Computed values

r2SCAN+D3(BJ) gives the (11-20) surface of MgZnGa in P-6m2 (8.7 Å film) a computed E_gap of 0.00 eV. HSE06 gives a neutral Au monovacancy (VAu) in InAu in P2_1/m (24-atom cell, Au-rich) (remark: doubtful: it includes the strain energy of another functional's geometry) an E_form of 0.87 eV. PET-MAD-S 1.6+D3(BJ) (machine-learned potential) predicts that a nanosheet of HgCdAsBr in Pmma (2 layers) has an energy of cleavage of 0.38 J/m2. PBEsol predicts that a film, in (11-20) orientation, of CuRu (about 8 Å thick, with Ir for the outermost Ru) has a computed E_gap of 0.00 eV.